Simulation summary

PET-OMat-S (machine-learned potential) predicts that vanadium substituting for niobium in hexagonal NbMoS4 in No. 187 (1 in 4) (remark: doubtful: it includes the strain energy of another functional's geometry) has a substitution energy E_sub of 0.43 eV.

rev-vdW-DF2 predicts that lead substituting for aluminum (Pb_Al) in hexagonal LuAl3 in No. 194 (1 in 18) (remark: doubtful: it includes the strain energy of another functional's geometry) has a substitution energy E_sub of 1.34 eV.

r2SCAN predicts that aluminum substituting for scandium (Al_Sc) in tetragonal ScTiN2 in No. 123 (1 in 8) has a substitution energy E_sub of 1.89 eV.

LDA gives Sn substituting for Sb (site 1 of 2) in GeSb2S4 in R3m (1 in 8) a substitution energy E_sub of -0.54 eV.

r²SCAN+rVV10 gives Pb substituting for Tl in Li3TlTe3 in Pm-3m (1 in 8) (remark: doubtful) a substitution energy E_sub of -0.28 eV.

LDA predicts that antimony substituting for germanium (Sb_Ge) (4-fold site) in cubic spinel Ge3N4 (1 in 12) (remark: doubtful: it includes the strain energy of another functional's geometry) has a substitution energy E_sub of 3.46 eV.

PW91 predicts that phosphorus substituting for tellurium (P_Te) (next to 3 W) in trigonal WMoS2Te2 in No. 156 (1 in 8) (remark: doubtful: it includes the strain energy of another functional's geometry) has a substitution energy E_sub of 0.02 eV.

PBEsol gives lead substituting for indium (Pb_In) (site 2 of 5) in triclinic In5AlAs6 in No. 1 (1 in 20) (remark: doubtful) a substitution energy E_sub of 1.05 eV.

PBEsol gives bismuth substituting for germanium (Bi_Ge) (site 2 of 2) in tetragonal HfZrGe2O8 in No. 82 (1 in 4) (remark: doubtful: it includes the strain energy of another functional's geometry) a substitution energy E_sub of 3.45 eV.

PBE predicts that B substituting for Si in Ge7Si in R3 (1 in 4) (remark: doubtful: it includes the strain energy of another functional's geometry) has a substitution energy E_sub of 0.72 eV.

PBE predicts that strontium substituting for cesium (Sr_Cs) in tetragonal CsOs2O6 in No. 141 (1 in 4) has a substitution energy E_sub of -1.57 eV.

PBE+D3(BJ) gives tin substituting for indium (Sn_In) in hexagonal InS in No. 194 (1 in 16) a substitution energy E_sub of 1.17 eV.

PBE+D3(BJ) predicts that Sc substituting for Sb (site 2 of 3) in BiSb3Te6 in Cm (1 in 9) has a substitution energy E_sub of -2.59 eV.

PBE gives Mg substituting for Li in Na2LiF3 in P-3m1 (1 in 4) a substitution energy E_sub of 1.88 eV.

PBEsol gives selenium substituting for carbon (Se_C) in cubic Hf4C3N in No. 221 (1 in 12) (remark: doubtful: it includes the strain energy of another functional's geometry) a substitution energy E_sub of 2.22 eV.

r2SCAN gives boron substituting for carbon (B_C) in monoclinic Hf3CN2 in No. 12 (1 in 5) a substitution energy E_sub of 0.78 eV.

r²SCAN+rVV10 predicts that molybdenum substituting for tantalum (Mo_Ta) (site 3 of 3) in orthorhombic Ta3VO10 in No. 38 (1 in 9) (remark: doubtful: it includes the strain energy of another functional's geometry) has a substitution energy E_sub of 2.68 eV.

r²SCAN+SOC predicts that cadmium substituting for aluminum (Cd_Al) (site 1 of 6) in orthorhombic Ta2NbWAl12 in No. 47 (1 in 24) (remark: doubtful: it includes the strain energy of another functional's geometry) has a substitution energy E_sub of 0.86 eV.

MACE-MPA-0 (machine-learned potential) gives niobium substituting for zirconium (Nb_Zr) in orthorhombic ZrO2 in No. 29 (1 in 8) a substitution energy E_sub of 2.71 eV.

PBEsol gives bismuth substituting for sulfur (Bi_S) (site 1 of 2) in hexagonal HgS in No. 186 (under +0.75% of biaxial strain in the (0001) plane, 1 in 16) a substitution energy E_sub of 1.61 eV.

r2SCAN gives hydrogen substituting for oxygen (H_O) (site 3 of 3) in orthorhombic TlVO3 in No. 57 (1 in 24) (remark: doubtful: it includes the strain energy of another functional's geometry) a substitution energy E_sub of 3.78 eV.

WC predicts that Si substituting for As (site 2 of 5) in Ga4Al2As5Sb in P3m1 (1 in 15) (remark: doubtful: it includes the strain energy of another functional's geometry) has a substitution energy E_sub of 1.46 eV.

PBEsol predicts that aluminum substituting for cadmium (Al_Cd) in cubic perovskite CsCdF3 (1 in 7) (remark: doubtful) has a substitution energy E_sub of -3.38 eV.

PBEsol predicts that gallium substituting for silicon (Ga_Si) in α-cristobalite SiO2 in No. 92 (1 in 8) (remark: doubtful: it includes the strain energy of another functional's geometry) has a substitution energy E_sub of 5.46 eV.

PBE gives Si substituting for As (site 3 of 4) in Al6PAs4Sb in P3m1 (1 in 16) a substitution energy E_sub of 1.75 eV.

r²SCAN+rVV10 gives bismuth substituting for tellurium (Bi_Te) (site 3 of 3) in monoclinic Mo4S3Se2Te3 in No. 8 (1 in 6) (remark: doubtful: it includes the strain energy of another functional's geometry) a substitution energy E_sub of 1.32 eV.

r2SCAN predicts that tin substituting for aluminum (Sn_Al) in B2 NiAl (1 in 16) (remark: doubtful: it includes the strain energy of another functional's geometry) has a substitution energy E_sub of 1.75 eV.

PBEsol gives vanadium substituting for tantalum in trigonal TaSiC2 in No. 156 (1 in 9) a substitution energy E_sub of -0.03 eV.

r²SCAN+SOC gives Au substituting for Pb (site 1 of 2) in Pb4SnSe5 in C2/m (1 in 12) (remark: doubtful: it includes the strain energy of another functional's geometry) a substitution energy E_sub of 1.80 eV.

PBE gives silicon substituting for antimony (Si_Sb) in tetragonal Cu3SbSe4 in No. 121 (1 in 4) a substitution energy E_sub of -0.79 eV.

SevenNet-l3i5 (machine-learned potential) gives O substituting for N in ScGaN2 in R-3m (1 in 14) a substitution energy E_sub of -2.54 eV.

r2SCAN gives nitrogen substituting for carbon (N_C) in tetragonal SiC in No. 119 (under +1% of biaxial strain in the (001) plane, 1 in 27) (remark: doubtful: it includes the strain energy of another functional's geometry) a substitution energy E_sub of -0.42 eV.